Calculated properties

## interstitial H atom close to the interface of amorphous SiO2 with single-layer MoS2, 0.4 Å from interface 1 on the monolayer MoS2 side, q = +1: bonded to 1 O, q = -1: bonded to 1 S
TASK results
remark: one site in one model; shallow levels aren't counted; its depth differs with its charge
energetically favoured charge state with the Fermi level at the valence-band maximum of single-layer MoS2: 1 e
stable defect charge at EC − EF = 0 in 1L MoS2: -1 e